First-principles data

Calculations on Cu₂CdGeSTe₃ (space group Cm, #8) with PET-MAD-S 1.6 (machine-learned potential) (remark: without LO-TO splitting) yield a highest zone-center phonon of 305 cm⁻¹.

With HSE, we obtain for a beryllium-for-indium substitution (Be_In) in cubic indium phosphide (space group F4̄3m, #216) (substitution level 1/16) a calculated widest gap near the Fermi level of 1.538 eV and a calculated gap between filled and empty levels of 0.000 eV. Experiment gives undoped InP (zincblende, F-43m) a band gap of 1.42 eV (direct).

Calculations on the (100) surface of gamma-TeO2 (space group P212121) (8.6 Å film) with SG4 yield an electron affinity of 3.88 eV.

With r²SCAN, we obtain for the (010) surface of CoNi2Se4 (space group C2/m) (7.2 Å film) a surface energy of 0.54 J/m².

With r²SCAN+SOC, we obtain for a neutral tantalum monovacancy (v_Ta) (site 4 of 4) in Ta₇VC₈ (space group P1̄, #2) (supercell size: 32 atoms) a density of states within about 0.4 eV of the Fermi level of 0.318 states/eV per atom.

Calculations on Hg₂As₃Br (space group C2/c, #15) with HSE yield a calculated smallest direct gap of 1.789 eV.

Calculations on a calcium-for-barium substitution (Ca_Ba) in LiBa₂RuO₆ (space group Fm3̄m, #225) (substitution level 1/8) with PET-OMat-S (machine-learned potential) yield a substitution energy of 0.60 eV.

Calculations on the (110) surface plane of AuGa (space group Pnma, #62) (4.7 Å thick layer) with SG4 yield a density of states within about 0.2 eV of the Fermi level of 0.401 states/eV per atom.

Calculations on Cd substituting for Tl (3-fold site) in Tl3NbO4 (space group Imm2) (1 in 12) with GGA-PBEsol yield a net spin moment of the cell of 1 μB and a largest spin moment on one atom of 0.118 μB.

With LAK, we obtain for the (001) surface plane of Na₂TiO₃ (space group C2/c, #15) (5.0 Å thick layer) (remark: doubtful: it includes the strain energy of another functional's geometry) a surface energy of 0.96 J/m².

Calculations on a neutral tellurium monovacancy (V_Te) in ordered ZnSe₀.₇₅Te₀.₂₅ (space group Pmm2, #25) (supercell size: 32 atoms) with MN12-SX yield a calculated widest gap near the Fermi level of 2.300 eV and a calculated gap between filled and empty levels of 2.300 eV.

With optB86b-vdW, we obtain for Ga substituting for Al (next to 2 Co and 6 Ru) in Ru2CoAl3 (space group Fmmm) (1 in 12) (remark: doubtful: it includes the strain energy of another functional's geometry) a substitution energy of 0.66 eV.